formula, case, functional, remark, result
amorphous hydrogenated silicon-rich nitride (SiN:H) with 13 atomic percent hydrogen (simulation cell Si52N56H16), "reaction Si-Si + NH3 → Si-NH2 + H-Si of one molecule with one Si-Si bond, one 2.6 Å bond screened for low saddle-point energy, nearest neighbours 2 N plus 2 Si for the attacked Si and 1 N plus 3 Si for the leaving Si, whose remaining bonds lie 109°, 112° and 126° from this one", PBE0-D3(BJ) on r2SCAN+rVV10 geometries, "barely checked against measurements; the glass is a bond-switching model; probably about 0.2 eV too low, to judge by coupled cluster on molecules; a higher saddle may lie on the way", saddle-point energy (isolated molecule + pristine glass taken as zero) 0.35 eV; energy barrier relative to the most stable pre-reaction complex at the bond 1.01 eV
amorphous Si40O40N18C10H14 cell representing SiOCN with 11 at.% H, "reaction Si-C + H2S → Si-SH + H-C of one molecule with one Si-C bond, typical Si–C bond (1.88 Å), Si coordinated by 2 O + 1 N + 1 C, leaving C coordinated by 4 Si, angles to the bond 105°, 111° and 122°", rev-vdW-DF2 on r2SCAN+rVV10 geometries, "barely checked against measurements; the glass is a bond-switching model; probably about 0.2 eV too low, to judge by coupled cluster on molecules", saddle-point energy (isolated molecule + pristine glass taken as zero) 2.42 eV; energy barrier relative to the most stable pre-reaction complex at the bond 2.79 eV
As2Se3 with an amorphous structure, "reaction As-Se + HCl → As-Cl + H-Se of one molecule with one As-Se bond, lowest among the bonds of this kind examined", r2SCAN+rVV10, "barely checked against measurements; a learned potential made the glass; probably about 0.2 eV too low, to judge by coupled cluster on molecules; the attacked bond doesn't fully break", saddle-point energy (isolated molecule + pristine glass taken as zero) 0.29 eV
hydrogen-free a-SiOC containing 9 at.% carbon (Si42C10O64 cell), "reaction Si-C + CH3OH → Si-OCH3 + H-C of one molecule with one Si-C bond, one typical bond, r(Si–C) = 1.93 Å, CN(attacked Si) = 2 O + 2 C, CN(leaving C) = 4 Si, θ at C = 109°, 113°, 117° relative to the bond", r2SCAN+rVV10, "barely checked against measurements; the glass is a bond-switching model; probably about 0.2 eV too low, to judge by coupled cluster on molecules", saddle-point energy (isolated molecule + pristine glass taken as zero) 3.17 eV
"Si28B6P4O75 glass (a borophosphosilicate with Si, B and P in the atomic proportions 14:3:2)", "reaction B-O + CH3OH → B-OCH3 + H-O of one molecule with one B-O bond, for one 1.37 Å B–O bond chosen for a low-energy transition state, attacked B bonded to 3 O, leaving O bonded to 1 B and 1 Si with a bond angle of 125°", PBE0-D3(BJ) on r2SCAN+rVV10 geometries, "barely checked against measurements; the glass is a bond-switching model; probably about 0.2 eV too low, to judge by coupled cluster on molecules", saddle-point energy (isolated molecule + pristine glass taken as zero) 0.56 eV; energy barrier relative to the most stable pre-reaction complex at the bond 1.15 eV
θ-TaN(0001) capped by a complete NH layer in place of the next N plane, "reaction N-Ta(NtBu)(NEt2)2* + NH2 → N-Ta(NtBu)(NEt2)(NEtCHMe)* + NH3 (hydrogen abstraction by a radical; following N-H* + Ta(NtBu)(NEt2)3 → N-Ta(NtBu)(NEt2)2* + HNEt2; the grafted Ta is bonded to one N of the surface), 0.89 nm² surface cell", rev-vdW-DF2//r2SCAN+rVV10, not checked against measurements; a structure isn't fully relaxed; its electronic state is in doubt, relative energy of the transition state (zero = separated reactants) -0.36 eV
"amorphous Si44O66 (SiOₓ, x = 1.5)", "reaction Si-O + NH3 → Si-NH2 + H-O of one molecule with one Si-O bond, for a representative 1.62 Å Si–O bond, attacked Si coordinated by 3 O and 1 Si, leaving O by 2 Si, Si–O–Si angle 150°", r2SCAN+rVV10, "barely checked against measurements; the glass is a bond-switching model; probably about 0.2 eV too low, to judge by coupled cluster on molecules", saddle-point energy (isolated molecule + pristine glass taken as zero) 1.88 eV; energy barrier relative to the most stable pre-reaction complex at the bond 2.42 eV
non-crystalline SiCN hydrogenated to 21 at.% H (cell formula Si46N32C26H28), "reaction Si-H + HCl → Si-Cl + H2 of one molecule with one Si-H bond, evaluated at one typical 1.5 Å bond, with the attacked Si centre forming one Si–H bond (1.50 Å) and three Si–C bonds (1.78, 1.82, 1.97 Å), and the displaced H linked to 1 Si", r2SCAN on r2SCAN+rVV10 geometries, "barely checked against measurements; the glass is a bond-switching model; other bonds change too; this glass's gap and easiest reactions may be those of defects; probably about 0.2 eV too low, to judge by coupled cluster on molecules", saddle-point energy (isolated molecule + pristine glass taken as zero) 1.21 eV; energy barrier relative to the most stable pre-reaction complex at the bond 1.44 eV
H-Ge(110) surface with each top Ge atom singly terminated, "etch step (*Ge)(*GeH)2Ge• + PF5(g) → (*Ge)(*GeH)2GeF + PF4(g) (the dangling bond taking F from PF5), 1.36 nm² surface cell", RPBE//r2SCAN+rVV10, r2SCAN+rVV10 missed its lab check on barriers; semilocal DFT tends to lower or remove radicals' barriers, transition state energy E_TS referenced to the free reactants 1.00 eV; reverse barrier from the adsorbed products 0.46 eV
amorphous Si4O5N2, "reaction Si-O + HCl → Si-Cl + H-O of one molecule with one Si-O bond, at one 1.62 Å bond picked as typical, with the attacked Si bonded to 3 O and 1 N, and the leaving O to 2 Si at an angle of 124° to the bond", r2SCAN on r2SCAN+rVV10 geometries, "barely checked against measurements; a learned potential made the glass; probably about 0.2 eV too low, to judge by coupled cluster on molecules; the attacked bond doesn't fully break", saddle-point energy (isolated molecule + pristine glass taken as zero) 2.02 eV; energy barrier relative to the most stable pre-reaction complex at the bond 1.82 eV
"hydroxylated m-HfO2 ((-111)) with surface densities of 2.3 terminal OH, 2.3 bridging OH and 2.3 H2O per nm²", "reaction O-H* + MgCp2 → O-Mg(C5H5)* + CpH (first ligand exchange), 1.31 nm² surface cell", RPBE//r2SCAN+rVV10, r2SCAN+rVV10 missed its lab check on barriers; a higher saddle may lie on the way, relative energy of the transition state (zero = separated reactants) 0.87 eV; reverse barrier from the adsorbed products 1.16 eV
"Si(111), with one Cl on each top Si atom", "etch step (*Si)2SiCl2 + Cl(g) → (*Si)SiCl3 + *Si• (Cl• breaking the Si-Si back bond; once the site has reacted with 1 Cl2), 1.15 nm² cell", RPBE//r2SCAN+rVV10, r2SCAN+rVV10 missed its lab check on barriers; an adsorbed atom starts beneath the surface; includes the strain of a crowded layer; semilocal DFT tends to lower or remove radicals' barriers; without the halogen atom's spin-orbit coupling, apparent activation barrier relative to the separated reactants 0.33 eV
amorphous SiOₓ with x = 1.75 (modelled as Si40O70), "reaction Si-Si + NH3 → Si-NH2 + H-Si of one molecule with one Si-Si bond, at one 2.37 Å bond picked for a low transition state, with the attacked Si bonded to 2 O and 2 Si, and the leaving Si to 3 O and 1 Si at angles of 103°, 112° and 117° to the bond", PBE0-D3(BJ) on r2SCAN+rVV10 geometries, "barely checked against measurements; the glass is a bond-switching model; other bonds change too; probably about 0.2 eV too low, to judge by coupled cluster on molecules", saddle-point energy (isolated molecule + pristine glass taken as zero) 2.19 eV; energy barrier relative to the most stable pre-reaction complex at the bond 2.64 eV
Y2Si2O7 with an amorphous structure, "reaction Y-O + NH3 → Y-NH2 + H-O of one molecule with one Y-O bond, lowest among the bonds of this kind examined", PBE0-D3(BJ) on r2SCAN+rVV10 geometries, "barely checked against measurements; a learned potential made the glass; probably about 0.2 eV too low, to judge by coupled cluster on molecules; the search is unsure in glasses with a metal; the attacked bond doesn't fully break", saddle-point energy (isolated molecule + pristine glass taken as zero) -0.18 eV
hydrogenated amorphous silicon carbide (SiC:H) with 42% H (modelled as Si40C44H60), "reaction Si-CH3 + CH3OH → Si-OCH3 + CH4 of one molecule with one Si-CH3 bond, at one 1.88 Å bond picked as typical, with the attacked Si bonded to 4 C, and the leaving C to 3 H and 1 Si at angles of 106°, 108° and 120° to the bond", r2SCAN+rVV10, "barely checked against measurements; the glass is a bond-switching model; probably about 0.2 eV too low, to judge by coupled cluster on molecules", saddle-point energy (isolated molecule + pristine glass taken as zero) 2.28 eV; energy barrier relative to the most stable pre-reaction complex at the bond 1.94 eV
hydrogenated amorphous silicon (a-Si:H) containing 10% hydrogen (H12Si108 supercell), "reaction Si-H + HBr → Si-Br + H2 of one molecule with one Si-H bond, lowest among the bonds of this kind examined", r2SCAN+rVV10, "barely checked against measurements; a learned potential made the glass; some cells of the glass have a lower form; probably about 0.2 eV too low, to judge by coupled cluster on molecules; the molecule may have easier ways to react; a higher saddle may lie on the way", saddle-point energy (isolated molecule + pristine glass taken as zero) 0.06 eV
"borosilicate glass (Si30B8O72 model, Si:B = 15:4)", "reaction Si-O + H2 → Si-H + H-O of one molecule with one Si-O bond, one site selected for low TS energy, d(Si–O) = 1.62 Å, ∠Si–O–B = 136°, attacked Si with 4 O neighbors, leaving O with 1 B and 1 Si", PBE0-D3(BJ) on r2SCAN+rVV10 geometries, "barely checked against measurements; the glass is a bond-switching model; probably about 0.2 eV too low, to judge by coupled cluster on molecules", saddle-point energy (isolated molecule + pristine glass taken as zero) 2.24 eV; energy barrier relative to the most stable pre-reaction complex at the bond 2.38 eV
GeSe2 with an amorphous structure, "reaction Ge-Se + HBr → Ge-Br + H-Se of one molecule with one Ge-Se bond, breaking one 2.5 Å bond, chosen for its low saddle-point energy, between an attacked Ge with 3 Se ligands and a leaving Se linking 2 Ge at an angle of 93°", r2SCAN+rVV10, "barely checked against measurements; a learned potential made the glass; probably about 0.2 eV too low, to judge by coupled cluster on molecules", saddle-point energy (isolated molecule + pristine glass taken as zero) 0.16 eV; energy barrier relative to the most stable pre-reaction complex at the bond 0.59 eV
amorphous ZrSiO4, "reaction Si-O + NH3 → Si-NH2 + H-O of one molecule with one Si-O bond, mean over 3 typical bonds", rev-vdW-DF2 on r2SCAN+rVV10 geometries, "barely checked against measurements; a learned potential made the glass; probably about 0.2 eV too low, to judge by coupled cluster on molecules; the search is unsure in glasses with a metal; at some sites a higher saddle may lie on the way", saddle-point energy (isolated molecule + pristine glass taken as zero) 2.07 eV
WO3 with an amorphous structure, "reaction W-O + H2O → W-OH + H-O of one molecule with one W-O bond, attack on W bonded to 6 O, cleaving one typical 1.94 Å bond to O that bridges 2 W at 121°", PBE0-D3(BJ) on r2SCAN+rVV10 geometries, "barely checked against measurements; a learned potential made the glass; its cells are open ones, with large voids; probably about 0.2 eV too low, to judge by coupled cluster on molecules; the search is unsure in glasses with a metal; the highest of 2 saddles; a higher saddle may lie on the way", saddle-point energy (isolated molecule + pristine glass taken as zero) 0.46 eV
GeS2 with an amorphous structure, "reaction Ge-S + HBr → Ge-Br + H-S of one molecule with one Ge-S bond, breaking one 2.21 Å bond, chosen for its low saddle-point energy, between an attacked Ge with 4 S ligands and a leaving S linking 2 Ge at an angle of 99°", r2SCAN+rVV10, "barely checked against measurements; a learned potential made the glass; probably about 0.2 eV too low, to judge by coupled cluster on molecules; the attacked bond doesn't fully break", saddle-point energy (isolated molecule + pristine glass taken as zero) 0.01 eV; energy barrier relative to the most stable pre-reaction complex at the bond 0.46 eV
SrTiO3 with an amorphous structure, "reaction Ti-O + H2 → Ti-H + H-O of one molecule with one Ti-O bond, for cleavage of one typical 1.74 Å bond between the Ti under attack (bound to 5 O) and the departing O (bound to 1 Ti and 3 Sr, at 111°, 127° and 142° to that bond)", r2SCAN+rVV10, "barely checked against measurements; a learned potential made the glass; other bonds change too; probably about 0.2 eV too low, to judge by coupled cluster on molecules; the search is unsure in glasses with a metal; reducing the cations instead may be far more favourable; the attacked bond doesn't fully break", saddle-point energy (isolated molecule + pristine glass taken as zero) 1.60 eV
amorphous Si28B24N54C8H10 cell representing SiBCN with 8 at.% H, "reaction B-C + CH3OH → B-OCH3 + H-C of one molecule with one B-C bond, one typical bond, r(B–C) = 1.6 Å, CN(attacked B) = 2 N + 1 C, CN(leaving C) = 4 B, θ at C = 108°, 118°, 119° relative to the bond", rev-vdW-DF2 on r2SCAN+rVV10 geometries, "barely checked against measurements; the glass is a bond-switching model; this glass's gap and easiest reactions may be those of defects; probably about 0.2 eV too low, to judge by coupled cluster on molecules", saddle-point energy (isolated molecule + pristine glass taken as zero) 1.48 eV; energy barrier relative to the most stable pre-reaction complex at the bond 2.34 eV
Al3O3N with an amorphous structure, "reaction Al-O + H2 → Al-H + H-O of one molecule with one Al-O bond, O bound to 3 Al is displaced from Al with 2 O and 2 N ligands, at a single representative 1.76 Å bond forming Al–O–Al angles of 93° and 137°", PBE0-D3(BJ) on r2SCAN+rVV10 geometries, "barely checked against measurements; a learned potential made the glass; other bonds change too; probably about 0.2 eV too low, to judge by coupled cluster on molecules; the search is unsure in glasses with a metal; the attacked bond doesn't fully break", saddle-point energy (isolated molecule + pristine glass taken as zero) 2.14 eV; energy barrier relative to the most stable pre-reaction complex at the bond 1.66 eV